## Hf4ZrSe10 (C2/m), 2D sheet, 2L
HSE06+D3 results
ionization energy: 6.1 eV

## YSc4N5(100) surface (I4/m), thickness t = 14.4 Å
r2SCAN results
ionization energy: 3.6 eV

## Sn5GeSe6(010) surface (C2/m), thickness t = 12.5 Å
PBEsol results
ionization energy: 4.5 eV

## HfPt2S3Se3 (Cm), 2D sheet, 1 monolayer
rVV10 results
remark: doubtful
ionization energy: 5.7 eV

## Pb4SnSe5 (C2/m), (110) surface, 8.1 Å film
LDA results
ionization energy: 4.9 eV

## RbPS3 (Immm), (110) surface, 5.4 Å film
HSE06 results
ionization energy: 6.0 eV

## InGaAl3Sb5 (R3m), (11-20) surface, 4.4 Å film
LDA results
ionization energy: 5.1 eV

## CuBSSe(010) surface (Cc), thickness t = 10.8 Å
HISS results
ionization energy: 6.3 eV

## Li2NiO2, (0001) film, about 10 Å thick
AM05 results
ionization energy: 2.1 eV

## Ga2PSb(010) surface (Cm), thickness t = 4.1 Å
r2SCAN results
ionization energy: 5.4 eV

## Mg2SSe(100) surface (Pmmn), thickness t = 9.4 Å
TPSS results
ionization energy: 4.9 eV

## Cd3Zn2Se2Te3(11-20) surface (R3m), thickness t = 8.7 Å
PBEsol results
ionization energy: 5.4 eV